Calculated properties

| Compound | Space group | Case | Method | Remark | Result |
|---|---|---|---|---|---|
| amorphous In-Ga-Zn-O (In:Ga:Zn = 2:1:2) | - | O atom (neighbours Ga at 1.91 Å (which has 5 O), Zn at 1.92 Å (4 O), In at 2.06 Å (5 O); 2.33 Å from the defect) at interstitial H (charge 0; as H on metal; nearest metals Zn at 1.7 Å, Zn at 1.8 Å, In at 2.9 Å, In at 3.3 Å and In at 3.5 Å) | HSE06 on r2SCAN geometries | a learned potential made the glass; the structure isn't a minimum in HSE06; this form is never the stable one in HSE06 | A_iso(¹⁷O) -50.3 MHz; smallest-magnitude principal component of the oxygen-17 hyperfine interaction -27.1 MHz; intermediate-magnitude principal component of the oxygen-17 hyperfine interaction -27.5 MHz; largest-magnitude ¹⁷O A-tensor principal component -96.2 MHz |
| ZnCl adsorbate on Ru(0001) | - | - | rev-vdW-DF2 | this method missed its lab check; some starts fell apart, so it may be short-lived | formation energy w.r.t. Zn(s) + HCl(g) + H2(g) -1.65 eV |
| Ir single atom + 21.8° 5/7 tilt GB (N-N bonds) in free-standing h-BN monolayer | - | relaxed adsorption geometry, approach from above | r2SCAN+rVV10 | this method missed its lab check | z (mid-plane of the sheet = 0) 2.00 Å |
| niobium | Im-3m | isolated 1.41 nm thick (110) slab, 6 ML thick | RPBE on rescaled r2SCAN geometries | - | N(EF) 1.39 states/(eV atom) |
| a free-standing (100) film of 6 cation layers cut from rutile (P42/mnm) SnO2 | - | 2×1 cell, with 2 × (O replaced by NH) on each face per 30 Å² cell | r2SCAN+rVV10 | not checked against measurements; sensitive to the arrangement of H | layer-averaged cation Bader charge (cation layer 1, numbered from the side with the higher vacuum level) 2.33 e; layer-averaged cation Bader charge (cation layer 2, numbered from the side with the higher vacuum level) 2.56 e; layer-averaged cation Bader charge (cation layer 3, numbered from the side with the higher vacuum level) 2.60 e; layer-averaged cation Bader charge (cation layer 4, numbered from the side with the higher vacuum level) 2.60 e; layer-averaged cation Bader charge (cation layer 5, numbered from the side with the higher vacuum level) 2.56 e; layer-averaged cation Bader charge (cation layer 6, numbered from the side with the higher vacuum level) 2.32 e |
| gas-phase dissociative ionization e⁻ + SnCl4(NHMe2) → SnCl4 + HNMe2⁺ + 2 e⁻ | - | - | PBE0-D3(BJ)//ωB97X-D3(BJ) | not checked against measurements | thermodynamic threshold (T = 0 K) 8.88 eV |
| the reaction Al(N(CH3)2)2Cl* → Al(N(CH3)2)Cl* + N(CH3)2* on Al/Co-terminated CoAl(110) | - | - | rev-vdW-DF2 | the barrier may be far too high, as the path may not begin at the reactant's lowest pose | TS Al···N distance (bond cleavage) 2.30 Å; absolute value of the transition-state imaginary frequency, frozen slab 88 cm⁻¹; Q_ads^TS (Bader, net) -0.09 e; zero-point vibrational energy correction to the forward reaction barrier -0.03 eV |
| bixbyite In2O3 | Ia-3 | interstitial O next to interstitial O, charge +1, spin 1/2, about C1 symmetry, nucleus: In with 6 O at 2.11 to 2.24 Å, 4.63 Å from the atom with the most spin | r2SCAN on HSE06 geometries | the isotropic part lacks core polarization | Fermi contact hyperfine parameter a of ¹¹⁵In -9.07 MHz; ¹¹⁵In anisotropic HF coupling A_aniso (A∥ = A_iso + 2A_aniso) 0.36 MHz |
| GaN(000-1):H | - | reaction GaH(g) + H* → GaH2* (insertion in a surface bond) at a surface N atom, H-covered to 0.75 monolayer, 1.05 nm² periodic surface cell | ωB97M-V//r2SCAN+rVV10 | not checked against measurements | Ea (relative to the adsorbed state) 1.58 eV; TS energy vs. separated reactants 0.14 eV; activation energy of the reverse reaction 1.65 eV |
| amorphous In-Ga-Zn-O (In:Ga:Zn = 1:3:2) | - | O atom (bonded to 2 In and 2 Zn; 3.94 Å from the defect) at interstitial H (charge -1; as a hydroxyl; nearest metals Zn at 2.4 Å, Zn at 2.5 Å, Ga at 2.5 Å, Zn at 2.8 Å and In at 3.1 Å) | LAK on r2SCAN geometries | such values missed their lab check; a learned potential made the glass; metals trap two of the electrons, and in HSE06 such forms are almost never as stable as charge +1; includes a lasting rearrangement of the glass; the sign means little, as η is near 1 | ¹⁷O C_Q -2.31 MHz |
| corundum (alumina) | - | carbon–zirconium defect pair (C(Al)–Zr(Al)), defect charge +2, C3 point symmetry | HSE06 at r2SCAN's lattice | - | average C–O bond length over 3 bonds to the defect C 1.291 Å |
| the gas-phase dissociation SiMe(OEt)2⁻ → Si(OEt)2 + CH3⁻ | - | - | ωB97M-V//ωB97X-D3(BJ) | not checked against measurements | dissociation energy (T = 0 K) 2.79 eV |
| [Zn(H3SiO4)(OH)(H2O)4] species in an aqueous medium | - | octahedral, singlet, ligand bound by 1 O, protonated at O ×3; ligand, in any protonation state: silicate | B3LYP-D4/C-PCM with 12 explicit outer waters | - | mean length of the bonds between Zn and ligand O 2.083 Å; average Zn–O distance to the hydroxo ligands 2.058 Å; average Zn–Ow bond distance 2.201 Å; number of H-bonds donated to outer-shell waters 9; number of hydrogen bonds donated to the solute by outer-shell water molecules 7 |
| reactant-side complex (gas-phase ligand exchange, RuOF4 + AlCl3 → RuOClF3 + AlCl2F) | - | singlet spin state | ωB97X-D3(BJ) | - | entropy relative to the separated reactants at 298 K and 1 bar -149.2 J/(mol K); Hirshfeld partial charge summed over the first reactant's atoms 0.27 e |
| the reaction COH* → CO* + H* on Rh(211) | - | - | harmonic transition-state theory on r2SCAN+rVV10//rev-vdW-DF2 | the same calculation in rev-vdW-DF2 missed its lab check on barriers; the slab's lower magnetic state isn't used | log10 of the forward rate constant in s⁻¹ at 200 °C 10.3; log10 of the forward rate constant in s⁻¹ at 300 °C 10.7; log10 of the forward rate constant in s⁻¹ at 400 °C 11.0; log10 kb (s⁻¹ per site, unit coverages) at 300 °C 1.2 |
| lone Sr atom on a substrate-free pristine 1H-MoTe2 single layer | - | at the energy maximum along the penetration reaction coordinate | r2SCAN+rVV10 | - | vertical distance from the sheet midplane 1.26 Å; q_Bader(Sr) 1.27 e; local magnetic moment on the Sr atom from Hirshfeld partitioning 0.06 μ_B; total spin moment M_tot 0 μ_B; shortest Sr-Te distance 2.79 Å; shortest Sr-Mo distance 2.99 Å |
| AuBa | Pnma | r2SCAN-optimized geometry with lattice parameters b < c < a | r2SCAN + spin-orbit coupling + Boltzmann transport with a constant relaxation time | the same calculation in r2SCAN missed its lab check on Hall coefficients for a constant mean free path; the mean Hall coefficient's sign depends on the scattering that is assumed | ordinary RH at 295 K (H ∥ a, low-field limit, negative if electron-like) 3.51 ×10⁻¹⁰ m³/C; 295 K ordinary Hall coeff. (low field, B along b, − for electrons, + for holes) -6.00 ×10⁻¹⁰ m³/C; low-field ordinary RH (295 K, H ∥ c) 5.47 ×10⁻¹⁰ m³/C; direction-averaged initial slope dρ_H/dB of the ordinary Hall resistivity at 295 K (negative if electron-like) 0.993 ×10⁻¹⁰ m³/C |
| aqueous cleavage of the Si-O bond of Si(CH=CH2)(OH)2-OSiH3 (a cluster model of a low-k film or a silane's monolayer) by water | - | 3 additional explicit water molecules, pure water, associative mechanism | LC-ωPBE-D3(BJ)/SMD//B3LYP-D4 | this method missed its lab check; in ωB97M-V/SMD it lies below a neighboring minimum, so is no barrier from that side | G(TS1) − ΣG(isolated reactants) at 25 °C (Si–O bond formation and 2 H transfers) 91.4 kJ mol⁻¹; ΔG‡ of the second TS (Si–O scission with H transfer, 25 °C) measured from the separated reactants 91.1 kJ mol⁻¹ |
| methylated amorphous SiO2 with 2.8 × 10¹⁴ Si-CH3/cm² and 1.4 × 10¹⁴ OH/cm² (SiOCH model) | - | full inhibitor layer of ethanol (bound by EtOH → C2H5O* + H*, opening a bond of the surface), 1.45 nm² periodic slab, molecular surface concentration 3.4 nm⁻² | optB88-vdW//r2SCAN+rVV10 | r2SCAN+rVV10 missed its lab check on layers' densities and losses; one patch of a glass that a learned potential made; sensitive to the site; the slab may have a lower form; this layer may not form | mean energy of reaction per molecule -0.93 eV; ΔE_rxn for re-adsorbing the most weakly bound molecule -0.86 eV |
| tin substituting for aluminum at the 180-degree domain wall on (11-20) in wurtzite AlN | - | armchair domain wall, defect charge +1, wall area per defect 107 Å², moving as a flat plane | r2SCAN+rVV10 | not checked against measurements; uncorrected for its images' field, which can attract the wall | activation energy of the single wall step that crosses the defect, taken in the easier direction 1.923 eV; domain-wall step barrier through the defect, harder direction 1.923 eV; Ea for domain-wall motion past the defect (overall, easy direction) 2.169 eV; overall energy barrier for the domain wall to pass the defect, harder direction 2.169 eV |
| calcium monosilicide | Cmcm | randomly located calcium vacancy defects (V_Ca), 12% of Ca sites, equivalent to 6.2 per 100 total lattice sites, no thermal vibrations, isotropic average | r2SCAN + Kubo-Greenwood on PBEsol geometries | not checked against measurements; the host has few or slow carriers, so it may be off severalfold | electrical resistivity in the T → 0 limit 226 micro-ohm cm; specific residual resistivity of the defects ρ0/c 36 μΩ cm per % of sites |
| H2 on Ni-terminated δ-Ni2Si(100), indexed with b < a < c | - | - | RPBE//rev-vdW-DF2 | the same calculation in rev-vdW-DF2 missed its lab check on binding energies | harmonic Gibbs free energy of adsorption at 10 Pa and 200 °C 0.61 eV; harmonic Gibbs free energy of adsorption at 10 Pa and 300 °C 0.80 eV; harmonic Gibbs free energy of adsorption at 10 Pa and 400 °C 0.99 eV |
| amorphous In-Ga oxide (In:Ga = 3:1) | - | O atom (bonded to 3 In at 2.04 to 2.11 Å), defect-free, quenched sample 3 | r2SCAN with semicore states | such values missed their lab check; a learned potential made the glass | ¹⁷O C_Q 5.74 MHz |
| bare Ru(0001) versus amorphous SiO2 with 4.1 F per nm² | - | initial uptake of RuO4 with no inhibitor, precursor at 10 Pa | transition-state theory on optB88-vdW//r2SCAN+rVV10 (no better than guessing on published processes) | r2SCAN+rVV10 missed its lab check on sticking probabilities; first steps on ideal surfaces, not a film's selectivity; one patch of a glass that a learned potential made; the limits are for a further step that takes 1 s or no time; the slab has a lower form; this approach missed its lab check on selectivity; uptake on Ru(0001) may be too high; uptake on fluorinated SiO2 may be too high | lower limit of log10 of the uptake rate on Ru(0001) over that on fluorinated SiO2 (150 °C) 10.8; lower limit of log10 of the uptake rate on Ru(0001) over that on fluorinated SiO2 (250 °C) 9.6; lower limit of log10 of the uptake rate on Ru(0001) over that on fluorinated SiO2 (350 °C) 8.6; upper limit of log10 of the uptake rate on Ru(0001) over that on fluorinated SiO2 (150 °C) 23.5; upper limit of log10 of the uptake rate on Ru(0001) over that on fluorinated SiO2 (250 °C) 22.2; upper limit of log10 of the uptake rate on Ru(0001) over that on fluorinated SiO2 (350 °C) 21.3 |
| the reaction H2* → 2 H* on Ni/Si-terminated NiSi(111) | - | - | rev-vdW-DF2 | - | breaking H–H bond length in the transition state 0.88 Å; absolute value of the transition-state imaginary frequency, frozen slab 225 cm⁻¹; Q_ads^TS (Bader, net) -0.18 e; zero-point vibrational energy correction to the forward reaction barrier 0.01 eV |
| the reaction CH3C(O)CC(CH3)O* → CH3CCC(CH3)O* + O* on Al/Ni-terminated NiAl(110) | - | - | RPBE//rev-vdW-DF2 | - | intrinsic activation energy of the surface step, from the adsorbed reactant 0.99 eV |
| a free-standing (111) film of 5 cation layers cut from polar orthorhombic (Pca21) Hf0.5Zr0.5O2 | - | polar axis c, Hf and Zr in alternate planes, with 1 × (O replaced by 2 F) on each face per 45 Å² cell | LDA on r2SCAN+rVV10 geometries | not checked against measurements; includes the effect of the field from its faces' net charge | surface excess energy per unit area, averaged over the top and bottom surfaces and referenced to the crystal and free HF and H2O at 0 K 0.715 J/m²; relative energy ΔE with the bulk m-phase (P21/c) and isolated HF and H2O at 0 K as reference states 245.9 meV per cation; substitution energy per O replaced with 2 F, relative to the clean slab, with HF as reactant and H2O as by-product (negative if exothermic) -2.480 eV |
| ceria (CeO2) | Fm-3m | Sn on Ce's site | r2SCAN | this charge state isn't settled | r_min(Sn–O), charge state q = 0 2.22 Å; Δr(Sn) from the lattice site, q = 0 0.00 Å |
| amorphous In-Ga-Zn-O (In:Ga:Zn = 1:2:1) | - | O atom (bonded to 1 Ga and 2 Zn; 2.91 Å from the defect) at interstitial H (charge +1; as a hydroxyl; nearest metals Ga at 2.5 Å, Ga at 2.5 Å, In at 2.6 Å, Ga at 2.9 Å and Ga at 3.3 Å) | r2SCAN | not checked against measurements; a learned potential made the glass; without the cell's charged background, about 0.2 eV higher per unit of positive charge; with the core hole its sign may differ | initial-state O 1s core-level binding energy shift relative to the O average in the defect-free film 0.02 eV; O 1s binding energy shift without final-state effects, relative to the same atom in the absence of the defect 0.25 eV |
| reaction NH2* + NH* → NH3* + N* on N-terminated ε-TaN(10-11) | - | - | rev-vdW-DF2 | this method missed its lab check | activation energy relative to the separately adsorbed reactants 1.43 eV |
| reaction Al(CH3CH(CH2)CH3)2(CH2CHCH2)* → Al(CH3CH(CH2)CH3)2* + CH2CHCH2* on Al/Rh-terminated RhAl(110) | - | - | r2SCAN+rVV10//rev-vdW-DF2 | the same calculation in rev-vdW-DF2 missed its lab check; the barrier may be far too high, as the path may not begin at the reactant's lowest pose; the path may not begin at the reactant's pose; no saddle was found on the path | maximum energy along the proposed reaction path, relative to the gas-phase reactant -2.58 eV |
| Al2IrLi | Fm-3m | relaxed using the r2SCAN functional | r2SCAN + Boltzmann transport with a constant mean free path | this method missed its lab check | low-field Hall coefficient R0 at T = 295 K 0.447 ×10⁻¹⁰ m³/C |